{"compound": "Zr8C4O", "space_group": "P-4m2", "system": "interstitial O", "method": "r2SCAN", "binding energy of one added O atom [eV]": 6.06, "volume that one added O atom takes up [Å³]": -0.8, "change of the cell's net moment with one O atom added [μB]": 0.00}
{"compound": "tetragonal MnFe2Co", "space_group": "I4/mmm", "method": "r2SCAN", "mean energy of a set of vacancies [eV]": 2.13}
{"compound": "tetragonal Ti2Si", "space_group": "I4/mcm", "method": "LDA", "bulk modulus [GPa]": 156}
{"compound": "orthorhombic Li2Mg7", "space_group": "Immm", "system": "spin-paired calculation", "method": "r²SCAN+rVV10", "density [g/cm³]": 1.56, "cohesive energy [eV/atom]": 1.78, "states at Fermi level [per eV per atom]": 0.381}
{"compound": "Rb2UO4", "space_group": "I4/mmm", "method": "r2SCAN", "volume [Å³ per atom]": 18.9}
{"compound": "MgCd3S4", "space_group": "P-43m", "system": "Bi on S's site", "method": "r²SCAN+rVV10, against HSE06's band edges", "defect's donor level, below the conduction-band bottom [eV]": 1.48, "defect's acceptor level, above the valence-band top [eV]": 1.80, "defect's deepest level, from the nearer band edge [eV]": 1.21, "peak of the defect's emission [eV]": 1.42, "defect's classical barrier to capture [eV]": 1.31}
{"compound": "orthorhombic TaPtTe5", "space_group": "Cmcm", "method": "r²SCAN+rVV10", "bulk modulus [GPa]": 37}
{"compound": "K2NiF4-type Ba2ZrO4", "system": "H interstitial", "method": "r2SCAN", "binding energy of one added H atom [eV]": -1.82, "volume that one added H atom takes up [Å³]": 6.8, "change of the cell's net moment with one H atom added [μB]": 1}
{"compound": "orthorhombic Ag2CdGeS4", "space_group": "Pna2_1", "method": "r²SCAN+rVV10", "volume [Å³ per atom]": 22.7}
{"compound": "Cr3Si-type Nb3Pt", "system": "(221) surface plane", "method": "r2SCAN", "work function [eV]": 3.95}
{"compound": "monoclinic YCrO4F", "space_group": "P2_1/c", "method": "r2SCAN", "net moment [μB per atom]": 0.00}
{"compound": "cubic Ta3Ru4Cu", "space_group": "Im-3m", "system": "(110) surface plane, sites: 2", "method": "RPA, on RPBE's structures", "adsorption energy of CO in the RPA [eV]": -1.62}